First-principles data

At the DD-r2SCAN level, the N$_{\mathrm{O}}$–Ta$_{\mathrm{Hf}}$ pair in HfZrO$_4$ in Pc, No. 7 (an ordered alloy, in its lowest form at each charge) (remark: not checked against measurements) shows a transition level above valence band (-1/-2) of 5.68 eV, a pressure coefficient of the transition level's height above the valence band (-1/-2) of 24 meV/GPa and a pressure coefficient of the transition level's depth below the conduction band (-1/-2) of -10 meV/GPa.

According to PBEsol on rescaled r2SCAN geometries, a free-standing wire, 1.25 nm across and running along [0001], of Re in P6$_3$/mmc, No. 194 (37 atoms per repeat) (remark: not checked against measurements) has an excess energy over the bulk crystal (0 K) of 1.017 eV/atom and an excess energy per nominal surface area (0 K) of 3.48 J/m².

At the CCSD(T)//ωB97X-D3(BJ) level, the homogeneous gas-phase protolytic reaction between Al(CH$_3$)$_2$(NH$_2$) and NH$_3$ producing Al(CH$_3$)(NH$_2$)$_2$ and CH$_4$ shows a reaction enthalpy at 298 K of -91.7 kJ/mol.

According to ωB97M-V//ωB97X-D3(BJ), the vapor-phase exchange reaction [Cu(acac)2] + SiH$_2$I$_2$ → [Cu(acac)I] + SiH$_2$IOC(CH$_3$)(CHC(CH$_3$)(O)) (acac: acetylacetonate) (remark: not checked against measurements; part of the path wasn't followed, so the barrier may be higher) has a transition-state enthalpy at 298 K (relative to the separated reactants, doublet path) of 26.2 kJ/mol.

According to B3LYP-D4/C-PCM, the aqueous cleavage of the Ti-O bond of Ti(OH)3-OTi(OH)3 (a cluster model of TiO2) by acetic acid (3 further explicit waters, etchant at 1 mol/L, a path on which the metal first binds the new group) (remark: this method missed its lab check; rough, as its top isn't a saddle; B3LYP-D4 and ωB97M-V disagree, so the saddle may be misplaced; the metal has fewer neighbors than in many solids, so may react far more easily than its film; the metal may hold too few waters; ωB97M-V's barriers on metals are below measured ones; forms with a further bridge, which can be much lower, were left out) has a Gibbs energy rise at 25 °C (between the two points that set ωB97M-V's barrier) of 11.1 kJ/mol.

At the harmonic transition-state theory on rev-vdW-DF2 level, the reaction HCOOH* → HCO* + OH* on Ru(0001) precovered with 5.9 CO per nm² (1.02 nm² cell) (remark: this method missed its lab check on clean surfaces' barriers; an adsorbed state may be short-lived) shows a log10 of the backward rate constant in s⁻¹ (300 °C, per site at unit coverages) of 4.2.

At the LAK on r2SCAN geometries level, a Ga atom (bonded to 4 O; 2.87 Å from the defect) at interstitial H (charge +1; as a hydroxyl; nearest metals Ga at 2.4 Å, Ga at 2.4 Å, Ga at 2.5 Å, Ga at 2.9 Å and Zn at 3.1 Å) in amorphous Ga-Zn oxide (Ga:Zn = 5:1) (remark: such values missed their lab check; a learned potential made the glass) shows a quadrupole coupling C_Q of ⁷¹Ga of 10.0 MHz.

According to rev-vdW-DF2 on r2SCAN+rVV10 geometries, one tin atom on an unsupported 1T-PtSe$_2$ monolayer with two selenium vacancies, one on each side, at the closest possible distance (remark: not checked against measurements; leaving the opening costs more) has a barrier to pass through the sheet from its deepest site of 1.22 eV.

At the HSE06-D3(BJ)//r2SCAN+rVV10 level, the etch step (*C)2(*CH)CH + H2O(g) → (*C)2CH(OH) + *CH2 (H2O breaking the C-C dimer bond) on C(100)-(2×1) diamond surface bearing two H per surface dimer, one on each atom (1.01 nm² cell) (remark: its k-points omit Γ, so the gap may be too wide) shows a calculated gap of the thin slab with its surface states (before the step) of 4.62 eV, a highest occupied level of the slab (before the step, relative to vacuum) of -5.11 eV, a lowest unoccupied level of the slab (before the step, relative to vacuum) of -0.49 eV and a calculated gap of the thin slab with its surface states (with the products adsorbed) of 4.54 eV.

At the ωB97X-D3(BJ) level, gaseous Sc(N(CH3)2)2(CH3) shows a dipole moment of 1.21 D.

According to r2SCAN+rVV10, a parallel bilayer of GaSe with its upper layer shifted 1/6 of the cell's long diagonal from AbbA AbbA stacking (under a vertical pressure of 4 GPa, sites lettered from the bottom, anions in capitals, AbbA BccB is at 1/3) (remark: not checked against measurements) has an energy (enthalpy) relative to AbbA BccB stacking of 145.40 meV per unit cell, an interlayer spacing between the facing atomic planes of 3.157 Å and an electrostatic potential step (vacuum above minus below) of -8.7 mV.

According to r2SCAN+rVV10, the band of the bend of OH bonded to Al and Si (one mode per cell) at the reacting site after the step O-SiMe3* + AlMe2(OiPr) → O-AlMe(OiPr)* + SiMe4 (earlier: SiMe3(NMe2) binds at O-H and loses NMe2 as HNMe2) on alpha-cristobalite SiO$_2$ (101) surface carrying 4.9 × 10¹⁴ single silanols/cm² (1.6 nm² cell) (remark: such values missed their lab check in r2SCAN+rVV10; the product may have lower forms) has a harmonic wavenumber of 1129 cm-1.

According to ωB97X-D3(BJ), the product complex of the gas-phase ligand exchange Nb((CH3)3CN)(N(CH3)2)3 + SiH2I2 → Nb((CH3)3CN)(N(CH3)2)2I + SiH2IN(CH3)2 (singlet) has an entropy at 298 K and 1 bar relative to the separated reactants of -229.0 J/(mol K), a N-Si distance (additional bond between the two reactants) of 1.96 Å, a N-Si Mayer bond order (additional bond between the two reactants) of 0.57 and a total Hirshfeld charge on the first reactant's atoms of 0.43 e.

At the DFT-r2SCAN level, a Zn atom (bonded to 4 O at 1.93 to 2.01 Å) (the lower in coupling of 2 such) in non-crystalline In-Zn oxide of metal composition In:Zn = 1:5 (defect-free, quenched sample 4) (remark: such values missed their lab check; a learned potential made the glass) shows a quadrupole coupling C_Q of ⁶⁷Zn of -10.7 MHz and a field-gradient asymmetry η of 0.64.

According to r2SCAN+rVV10, a surface Ta atom (bonded to 10 Ta, and to Si of the adsorbate; level with the adsorbate-free surface's top heavy atom) beside reacted SiHMe3 (split into C3H9Si (on Ta) and H (on Ta)) on adsorbate-free Ta (110) facet (coverage 0.81 per nm²) (remark: other products may be lower) has a shortest bond length Ta-Ta of 2.78 Å, a longest bond length Ta-Ta of 3.30 Å and a bond length Ta-Si (to the adsorbate) of 2.75 Å.

At the optB86b-vdW on r2SCAN geometries level, Si dissolved in Mo$_3$Al in Pm$\bar{3}$n, No. 223 (rich limits set by the pure elements or spontaneous vacancies, ignoring other compounds) (remark: the same calculation in r2SCAN missed its lab check; this route is in doubt) shows an equilibrium activation energy of diffusion by Mo vacancies, from its most stable site (Mo-rich) of 7.02 eV and an equilibrium activation energy of diffusion by Mo vacancies, from its most stable site (Al-rich) of 5.50 eV.

At the HSE06-D3(BJ)//r2SCAN+rVV10 level, the etch step *GaBr + HBr(g) → *GaBr-Br + H (on 1 As), where Br is shared with Ga (HBr splitting its H-Br bond; once the site has reacted with 1 HBr) on bare (110) surface of In$_{0.5}$Ga$_{0.5}$As (1.46 nm² cell) (remark: its k-points omit Γ, so the gap may be too wide; the alloy is an ordered stand-in; the molecule first splits at other atoms; the saddle covers only a later part of the step) shows a calculated gap of the thin slab with its surface states (at the transition state) of 2.00 eV.

At the DFT-r2SCAN level, an O atom (bonded to 2 In and 2 Zn; 2.90 Å from the defect) at an O vacancy (charge 0; the missing O was bonded to 4 In; nearest metals In at 1.4 Å, In at 2.0 Å, In at 2.4 Å, In at 2.8 Å and Zn at 3.7 Å) in non-crystalline In-Zn oxide of metal composition In:Zn = 2:1 (remark: such values missed their lab check; a learned potential made the glass) shows a quadrupole coupling C_Q of ¹⁷O of 4.01 MHz and a field-gradient asymmetry η of 0.43.

According to LC-ωPBE-D3(BJ)/SMD//B3LYP-D4, the Si-O bond-breaking step in wet etching of low-k SiCOH (modeled by the Si(CH$_3$)(OH)$_2$-OSiH$_3$ cluster) by HF in water (6 further explicit waters, etchant at 1 mol/L, an alternative to the lowest path found, associative path) (remark: this method missed its lab check) has a Gibbs energy barrier at 25 °C (largest rise from the reactants or any minimum reached first) of 65.2 kJ/mol.

According to ωB97M(2) with measured sublimation enthalpies and rev-vdW-DF2's formation energy of the solid, the reaction Co(tmeda)Cl2(g) + 3 SiH3N(CH3)2(g) → CoSi2(s) + tmeda(g) + 3 HN(CH3)2(g) + SiCl2(g) + 3 H2(g) (tmeda: tetramethylethylenediamine) (remark: the same calculation in ωB97M-V missed its lab check) has a reaction enthalpy at 298 K of 0.76 eV.

According to DFT-r2SCAN, a Zn atom (bonded to 4 O; 3.88 Å from the defect) at an O vacancy holding one H (charge -1; as H on metal; the missing O was bonded to 3 Ga; nearest metals Ga at 1.2 Å, Ga at 1.8 Å, Ga at 2.8 Å, Ga at 2.9 Å and Zn at 3.5 Å) in non-crystalline Ga-Zn oxide of metal composition Ga:Zn = 2:1 (remark: not checked against measurements; a learned potential made the glass; metals trap two of the electrons; without the cell's charged background, about 0.2 eV higher per unit of positive charge; with the core hole its sign may differ) has an initial-state Zn 1s binding-energy shift (relative to its element's mean in the defect-free film) of -0.19 eV and an initial-state Zn 1s binding-energy shift (relative to the same atom without the defect) of -0.02 eV.

At the G0W0@ωB97X-D3(BJ)//ωB97X-D3(BJ) level, gaseous ZnMe (name: methylzinc) (remark: not checked against measurements) shows a binding energy of occupied level 1 (counted from the highest, with levels of like energy grouped) of 7.3 eV, a binding energy of occupied level 2 (counted from the highest, with levels of like energy grouped) of 10.2 eV, a binding energy of occupied level 3 (counted from the highest, with levels of like energy grouped) of 11.2 eV, a binding energy of occupied level 4 (counted from the highest, with levels of like energy grouped) of 13.8 eV, a binding energy of occupied level 5 (counted from the highest, with levels of like energy grouped) of 16.7 eV and a binding energy of occupied level 6 (counted from the highest, with levels of like energy grouped) of 16.8 eV.

According to rev-vdW-DF2, the F adatom on freestanding monolayer 2H-MoS$_2$ under 4% biaxial tensile strain (remark: depends on the cell's size; such values missed their lab check) has a transition level above valence band (0/-1) of 0.76 eV, a transition level below conduction band (0/-1) of 0.14 eV and a transition level relative to the vacuum level (0/-1) of -5.17 eV.

At the r2SCAN molecular dynamics level, one impact of a neutral 25 eV Ne atom on freestanding monolayer h-BN (incident along the normal, aimed at a point 0.1 Å from the highest B atom, on a line that passes 0.10 Å from B at the top and 1.38 Å from N at the top, slab at 0 K, depths below the host's highest atom, negative above it) (remark: one trajectory, not a mean) shows a kinetic energy of the slab (at 49.7 fs) of 9.07 eV, a kinetic energy of the slab (at 89.8 fs) of 10.17 eV and a kinetic energy of the slab (at 172.7 fs) of 12.35 eV.

At the TASK on r2SCAN geometries level, orthorhombic MgZnO$_2$ (Pmc2₁) doped with Nb at 3.12% of the Zn sites, i.e. 6.6×10²⁰ Nb per cm³ (ordered alloy, periodic array of neutral dopants, at the undoped r2SCAN lattice, no spin-orbit coupling) (remark: not checked against measurements) shows a share of the conduction band edge on Nb of 1.3 % and a spin splitting of the conduction band edge (minority minus majority) of 0.051 eV.

At the rev-vdW-DF2//r2SCAN+rVV10 level, the etch step (*N)SiF3 + HF(g) + H2O(g) → *NH + H2O(g) + SiF4(g) (HF breaking the last Si-N back bond, with H2O as the proton's relay; once the site has reacted with 2 HF; the site also has a dative bond to *NH2) on non-crystalline Si$_3$N$_4$ with surface concentrations [NH$_2$] = 4.3 nm⁻² and [NH] = 4.3 nm⁻² (at the Si that starts bonded to F at 1.61, F at 1.61, F at 1.63, N at 1.72 and N at 2.15 Å, whose 1.72 Å bond breaks, 1.16 nm² cell) (remark: r2SCAN+rVV10 missed its lab check on barriers; a higher saddle may lie on the way; its edge-sharing tetrahedra may be unusually reactive; one patch of a glass that a learned potential made; one site of one small amorphous model; the surface is metastable, as it has a lower form) shows an activation barrier (from the adsorbed state) of 1.54 eV.

At the DFT-r2SCAN level, an O atom (bonded to 2 Ga and 1 Zn; 3.19 Å from the defect) at an O vacancy (charge +2; the missing O was bonded to 4 Zn; nearest metals Zn at 2.2 Å, Zn at 2.5 Å, Zn at 2.6 Å, Ga at 3.3 Å and Ga at 3.6 Å) in amorphous multicomponent oxide with In, Ga and Zn cations in a mole ratio of 1:1:2 (remark: such values missed their lab check; a learned potential made the glass) shows a quadrupole coupling C_Q of ¹⁷O of 6.16 MHz and a field-gradient asymmetry η of 0.20.

According to DFT-PBEsol, the band of the C-H stretch of CH3 bonded to C (the lower in wavenumber of 2 such; one mode per cell) at the reacting site after the step O-H* + AlEt3 → O-AlEt2* + C2H6 on HfO$_2$($\bar{1}$11) (monoclinic, hydroxylated, terminal OH 2.3/nm², bridging OH 2.3/nm²) (1.3 nm² cell) (remark: not checked against measurements; the product may have lower forms; rough, from few k-points) has an infrared intensity (per cell, summed over both in-plane directions) of 77 km/mol.

According to optB88-vdW//rev-vdW-DF2, CH$_3$ adsorbate on the Al-terminated θ-CuAl$_2$(001) surface carrying 2.2 hfac nm⁻² (1.83 nm² cell, hfac: hexafluoroacetylacetonate) (remark: the same calculation in rev-vdW-DF2 missed its lab check on clean surfaces; the surface itself rearranges; the layer rearranges into a lower form than its reference; the search may have missed a lower arrangement of the layer) has an adsorption energy (negative if bound) of -2.29 eV.

At the DFT-HSE06 level, the Mg$_{\mathrm{Al}}$–Y$_{\mathrm{Al}}$ pair in alpha-Al$_2$O$_3$ in R$\bar{3}$c, No. 167 (charge +2, spin 3/2, about C1 symmetry, nucleus: O with 3 Al at 1.87 to 2.02 Å, 4.75 Å from the atom with the most spin) shows an isotropic ¹⁷O hyperfine coupling a of -15.0 MHz, an axial ¹⁷O hyperfine coupling b (A∥ = a + 2b) of -35.7 MHz, a quadrupole coupling eQVzz/h of ¹⁷O of -11.5 MHz, a field-gradient asymmetry η of 0.26, a net spin on the atom (in its Voronoi cell) of 0.669 electrons and a net s spin on the atom (in its PAW sphere) of 0.010 electrons.

According to DFT-HSE06, In on As's site near the interface of HfO2 on In-terminated InAs(001) (5.0 Å into the InAs from interface 2, the lower cation-terminated (001) face of InAs against HfO2, at a site bonded to 4 In) (remark: one site in one model; this method missed its lab check) has an isotropic In-115 hyperfine coupling of the atom with the most spin (charge state -1) of -114.5 MHz.

According to r2SCAN-D4//ωB97X-D3(BJ), the reactant complex of the gas-phase ligand exchange Ga(C2H5)2(CH3) + Al(CH3)3 → Ga(C2H5)(CH3)2 + Al(C2H5)(CH3)2 (singlet) (remark: not checked against measurements) has an enthalpy at 298 K relative to the separated reactants of -72.2 kJ/mol.